Calculated properties

compound & symmetry & system & method & remark & result \\
\hline
CdInSbS & #160 & - & r2SCAN+rVV10 & without LO-TO splitting & highest Γ-point phonon frequency 272 cm^-1 \\
Sr$_{2}$Cu$_{2}$ZrS$_{5}$ & #12 & n-type conduction & HSE06 + SOC & - & max. power factor/τ (Seebeck magnitude ≥ 100 μV/K, T = 300 K) 5.4 ×10¹⁰ W/(m K² s) \\
CsYbS$_{2}$ & #194 & for T = 600 K & r2SCAN+rVV10 & - & κ$_{L}$ along a 2.6 W/mK; κ$_{L}$ along b 2.6 W/mK; κ$_{L}$ along c 1.4 W/mK \\
PbFCl-type LaSF & - & - & r²SCAN & - & wavenumber ν̃ of the most intense IR line 187 cm^-1; maximum IR mode intensity 943 km/mol; total infrared intensity 1440 km/mol; highest infrared-active longitudinal optical mode frequency 395 cm^-1 \\
CaIn2ZrO6 & R3 & - & r²SCAN & - & wavenumber ν̃ of the most intense IR line 409 cm^-1; maximum IR mode intensity 2646 km/mol; total infrared intensity 8476 km/mol; highest infrared-active longitudinal optical mode frequency 650 cm^-1 \\
AlCrSe$_{3}$ & #62 & for T = 300 K & r²SCAN & - & lattice thermal conductivity 12 W/mK; lattice thermal conductivity without isotope scattering 13 W/mK; lattice thermal conductivity of a polycrystal with 100 nm grains 6.0 W/mK; phononic thermal diffusivity 7.8 mm²/s; C$_{V}$/V 1.58 MJ/(m³ K); specific-heat-weighted anharmonic phonon linewidth in percent of frequency 0.61 \\
r-BN & - & for T = 600 K & r2SCAN+rVV10 & - & lattice thermal conductivity 120 W/mK; lattice thermal conductivity without isotope scattering 140 W/mK; lattice thermal conductivity of a polycrystal with 100 nm grains 90 W/mK; phononic thermal diffusivity 37 mm²/s; C$_{V}$/V 3.31 MJ/(m³ K); specific-heat-weighted anharmonic phonon linewidth in percent of frequency 0.85 \\
KLi$_{2}$As & #59 & for T = 300 K & r²SCAN & - & a-axis κ$_{ph}$ within one 100 nm crystallite 3.1 W/mK; grain-interior phonon thermal conductivity parallel to b at 100 nm grain size 1.8 W/mK; κ$_{L}$ along c in a single 100 nm grain 1.1 W/mK \\
EuTmCuS$_{3}$ & #63 & - & PBEsol+U & without LO-TO splitting & highest Γ-point phonon frequency 308 cm^-1 \\
GaSnMoO6 & P42nm & at 600 K & r2SCAN+U & - & a-axis κ$_{ph}$ within one 100 nm crystallite 5.0 W/mK; grain-interior phonon thermal conductivity parallel to b at 100 nm grain size 5.0 W/mK; κ$_{L}$ along c in a single 100 nm grain 5.6 W/mK \\
EuFe$_{2}$P$_{2}$ & #139 & - & r²SCAN & In frozen waves, with the same functional and other k-points, the mode nearest to the one at 180 cm⁻¹ lies at 202, so that frequency is doubtful & percent a-axis strain at 1% volumetric strain 0.17; percentage lattice strain Δc/c at 1% volume dilatation 0.65 \\
CdI2-type VI$_{2}$ & - & - & r2SCAN+U+rVV10 & - & V/N 32.6 Å³/atom \\
Pd$_{5}$GaAs & #123 & - & r2SCAN + SOC & The undoped crystal's own electrons and holes change the coefficient by 10 μV/K or more up to 10²⁰ per cm³ at 300 K, up to 10²¹ at 600 K and up to 10²¹ at 900 K, and the second set's often at heavier doping and lower temperature too. Those values hang on the overlap, and on giving electrons and holes the same relaxation time. r2SCAN can close a real gap & undoped Seebeck coefficient α at room temperature (scattering rate ∝ DOS) 9 uV/K; undoped Seebeck coefficient α at 600 K (scattering rate ∝ DOS) 17 uV/K; undoped Seebeck coefficient α at 900 K (scattering rate ∝ DOS) 22 uV/K \\
ordered NiGe$_{0.5}$Si$_{0.5}$ & #26 & - & r²SCAN & - & average on-site force constant of Ni 156 N/m; average on-site force constant of Ge 177 N/m; average on-site force constant of Si 148 N/m \\
La$_{2}$Se$_{2}$S & #36 & - & r2SCAN and r2SCAN+rVV10 & - & n (E ∥ a) 2.683; n (E ∥ b) 2.742; refractive index n$_{c}$ (E ∥ c) 2.643 \\
Ba$_{7}$Cl$_{2}$F$_{12}$ & #174 & for T = 300 K & r²SCAN & - & median phonon mean free path for heat conduction 12 nm; median phonon group velocity (heat-carrying modes) 2.0 km s⁻¹; median phonon lifetime (heat-carrying modes) 5.6 ps \\